Calculated properties

When one impact of a neutral 50 eV Ar atom on bare Si(100) p(2x2) slab with tilted dimers (incident along the normal, aimed at a point 0.1 Å from the middle of the widest gap between the top atoms, on a line that passes 2.00 Å from Si 1.4 Å below the top and 0.10 Å from Si 2.7 Å below the top, slab at 0 K) is calculated with r²SCAN molecular dynamics (remark: one trajectory, not a mean), the projectile–Si d_min over the whole run is 1.37 angstrom and the max. recoil KE of any Si slab atom is 36.97 eV.